PET-MAD-S 1.6 (machine-learned potential) gives MoW4TaN6 (P3m1, #156) a heat of formation of -0.29 eV/atom.
optPBE-vdW gives CuIr3Zr2Si4 (P-4m2, #115) ((001) in-plane biaxial strain of +1%) a volume per atom of 16.1 Å3/atom.
r2SCAN+rVV10 predicts that RbInBiH (P3m1) (remark: doubtful: the gap is so narrow that the bands may be inverted) has a CBM effective mass of 0.03 mₑ.
DFT-PBEsol predicts that BePb4S4Te (I4/m, #87) has a heat of formation of -0.40 eV/atom.
DFT-r2SCAN gives Pt3Zr (I4/mmm, #139) (constrained to the ZrAl3 lattice) a density of states within about 0.2 eV of the Fermi energy of 0.429 states/eV per atom, a Fermi velocity averaged over the Fermi surface of 5.157 10⁵ m/s, a Voigt–Reuss–Hill shear modulus of 71.53 GPa, an isotropic Young's modulus in the Voigt–Reuss–Hill (VRH) scheme of 188.3 GPa, a stiffness matrix element C11 of 265.8 GPa and a stiffness matrix element C12 of 190.0 GPa.
SCAN+rVV10 gives Ti8Pt (I4/mmm) a density of states within about 0.2 eV of the Fermi energy of 1.683 states/eV per atom.
MEAM (force field) predicts that Co5Ti3 (Cmmm, #65) (remark: without LO-TO splitting) has a highest Γ-point phonon frequency of 320 cm^-1.
GLLB-SC gives C16H4F6P2Se2 (P-1, #2) (under 6 GPa) a directional harmonic mean hole mass ⟨1/mh*⟩⁻¹ of 1.442 mₑ.